[HSE06] Al5N2PAs2 (No. 160) (remark: doubtful: it includes the strain energy of another functional's geometry): enthalpy of formation = -0.60 eV per atom
[LDA] SrCdGeSe4 (No. 40): electron effective mass = 0.44 m_0
[r2SCAN] Al5BN5P (No. 8), keeping the Ga5BN5P lattice: average nearest-neighbor distance ⟨dNN⟩ = 1.859 Å
[TM] Ga2S2Te (No. 71): theoretical energy gap = 0.00 eV
[PBEsol] HfO (P-62m): density of states N(E) averaged over approximately EF ± 0.2 eV = 0.033 states/eV per atom
[r2SCAN] RaSr2PdO5 (Immm), +1.6% uniaxial strain along [010]: density of states N(E) averaged over approximately EF ± 0.2 eV = 0.221 states/eV per atom, E_strain = 2.011 meV/atom, uniaxial stress σ (positive in tension) = 2.694 GPa
[PBEsol] SnGe4SiN8 (Pm): volume per atom = 12.7 Å³/atom
[PBEsol0] GeCl3 (No. 148), at 2 GPa: theoretical energy gap = 5.60 eV
[DD-PBE0] GeClBr (No. 12): theoretical smallest valence-to-conduction band gap at the same k-point = 3.843 eV
[HSE06] TaNbB4 (No. 65) (remark: doubtful: it includes the strain energy of another functional's geometry): energy difference ΔE with respect to the P6/mmm ordered configuration = -0.563 meV/atom
[PET-MAD-S 1.6 (machine-learned potential)] InCuAl2O4 (P-6m2), -1.5% uniaxial strain along [11-20]: lowest q = 0 optical phonon frequency ν_opt (minus sign if imaginary) = 63.94 cm-1
[MN12-SX] YbCo2Ga2 (No. 139), -1% (001) biaxial strain: density of states N(E) averaged over approximately EF ± 0.2 eV = 0.481 states/eV per atom